Computed values

Calculations on Cs3BiAs2F18 (space group P-3) with SCAN yield a computed E_gap of 3.94 eV. Calculations on a nanosheet of 3R-tungsten disulphide (layer number N = 1) with DFT-LDA yield a formation energy per atom of -0.99 eV atom⁻¹. Calculations on an O atom occupying a N lattice site in δ′-niobium mononitride (1 out of 18) with DFT-LDA (remark: doubtful: it includes the strain energy of another functional's geometry) yield a substitution energy E_sub of -0.48 eV. With GGA-PBEsol, we obtain for aluminium oxide (Al2O3) (space group R3m) a formation energy per atom of -2.99 eV atom⁻¹. Experiment gives Al2O3 (phase not stated) a formation enthalpy of -1676 kJ/mol (298.15 K). Calculations on the (001) surface of monoclinic gallia (slab thickness = 22.3 Å) with r²SCAN yield an E_vac − E_CBM of 5.16 eV. In experiments on Ga2O3 (C2/m), the electron affinity is 4 eV. With GGA-PBEsol, we obtain for the (110) surface of CoNi2Cu intermetallic (space group Pmm2) (slab thickness = 4.0 Å) an average nearest-neighbor distance of 2.364 Å, a film thickness (nucleus to nucleus) of 2.156 Å and a minimum distance between any two atoms of 2.296 Å. Calculations on an Y atom occupying a Sr lattice site in tetragonal perovskite strontium hafnium oxide (1 out of 6) with GGA-PBEsol yield a substitution energy E_sub of 1.67 eV. Calculations on the (11-20) surface of IrPd intermetallic (space group R-3m) (slab thickness = 8.2 Å) with r²SCAN yield a vacuum work function of 4.83 eV. With GGA-PBEsol, we obtain for the (11-20) surface of In4NP2As (space group R3m) (slab thickness = 6.1 Å) an average nearest-neighbor distance of 2.384 Å, a film thickness (nucleus to nucleus) of 4.954 Å and a minimum distance between any two atoms of 2.072 Å. Calculations on SnSiO4 (space group I41/amd) with HSEsol yield a computed largest gap near EF of 3.545 eV and a computed highest occupied to lowest unoccupied eigenvalue gap of 3.545 eV. Calculations on the (110) surface of body-centered cubic vanadium metal (slab thickness = 4.2 Å) with GGA-PBE yield a vacuum work function of 4.65 eV. In the lab, V (Im-3m) shows a work function of 4.1 eV. Calculations on Sc2CuAg (space group Fm-3m) with AM05 yield a formation energy per atom of -0.23 eV atom⁻¹. With GGA-PBE, we obtain for Nb2VSn (space group Ama2) a mean atomic volume of 17.7 Å³ per atom. Calculations on the (11-20) surface of AgHF2 (space group R-3m) (3.7 Å film) with DFT-LDA yield an E_vac − E_CBM of 4.48 eV. With r²SCAN, we obtain for the (001) surface of TaNiB2 (space group Pnma) (8.1 Å film) an average nearest-neighbor distance of 1.979 Å, a film thickness (nucleus to nucleus) of 6.755 Å and a minimum distance between any two atoms of 1.701 Å. With revTPSS, we obtain for a neutral Fe vacancy defect in FeAl6 intermetallic (space group Cmcm) (Al-rich case, periodic cell with 28 atoms) (remark: doubtful: it includes the strain energy of another functional's geometry) a formation energy E_f of 1.29 eV. Calculations on the (100) surface of Zn3STe2 (space group I-4m2) (slab thickness = 6.3 Å) with HSE yield an ionization potential of 5.76 eV. Calculations on the (11-20) surface of CaAl2Si2 (space group P-3m1) (6.2 Å film) with PBE+D4 yield a DOS within ~0.2 eV of EF of 0.273 states/eV per atom. Calculations on TiW3 intermetallic (space group C2/m) with GGA-PBEsol yield a formation energy per atom of -0.08 eV atom⁻¹. With r2SCAN+SOC, we obtain for a neutral N vacancy defect (next to 1 Hf, 3 Ti and 2 Zr) in hafnium zirconium titanium nitride HfZrTi4N6 (space group C2/m) (supercell of 24 atoms) a DOS within ~0.4 eV of EF of 0.387 states/eV per atom. Calculations on a sheet of Pt3SeS5 with PW91 (remark: doubtful) yield an ionization potential of 6.41 eV. Calculations on the (111) surface of bcc indium metal (slab thickness = 4.3 Å) with DFT-LDA (remark: doubtful) yield a DOS within ~0.2 eV of EF of 0.384 states/eV per atom. Calculations on TiGe2O6 (space group C2) with HSEsol yield a computed minimum direct energy gap of 6.024 eV. With SevenNet-0+D3(BJ) (machine-learned potential), we obtain for a neutral As vacancy in AlInGa2P3As (space group Pm) (32-atom cell, from the pure elements) a formation energy E_f of 2.17 eV.